crystal & system & theory & remark & result \\
\hline
near-interface regular In–O bond, a-HfO2 on a-In3GaZn2O8 & 2.3 Å into the amorphous In3GaZn2O8 from interface 1, total charge 0, reaction: among the atoms of In-O + HF, a step that breaks O-H and forms O-H & r²SCAN+rVV10 & one path at one site in one model; not checked against measurements & energy of the initial state relative to the neutral site alone and HF in the gas -0.65 eV; energy of the final state relative to the neutral site alone and HF in the gas -0.25 eV \\
near-interface regular Hf–O bond, a-HfO2 on a-SiO2 & 2.1 Å into the amorphous HfO2 from interface 1, total charge 0, reaction: Hf-O + HF → Hf-F + H-O & HSE & one path at one site in one model; not checked against measurements & energy of the initial state relative to the neutral site alone and HF in the gas 0.16 eV; energy of the transition state relative to the neutral site alone and HF in the gas 1.33 eV \\
a regular Hf-O bond near the interface of amorphous HfO2 on amorphous InGaZn4O7 & 1.7 Å into the amorphous HfO2 from interface 2, total charge 0, reaction: among the atoms of Hf-O + HF, a step that breaks In-F, Zn-F, Hf-O, Hf-O and O-H and forms Zn-O, O-H, Hf-F and Hf-F & HSE & one path at one site in one model; not checked against measurements & energy of the initial state relative to the neutral site alone and HF in the gas -0.29 eV; energy of the final state relative to the neutral site alone and HF in the gas 0.73 eV \\
near-interface regular Ga–O bond, a-Al2O3 on a-In3GaZn2O8 & 0.4 Å into the amorphous Al2O3 from interface 1, total charge 0, reaction: Ga-O + HF → Ga-F + H-O & r²SCAN & one path at one site in one model; not checked against measurements & energy of the initial state relative to the neutral site alone and HF in the gas -0.02 eV; energy of the transition state relative to the neutral site alone and HF in the gas 0.21 eV \\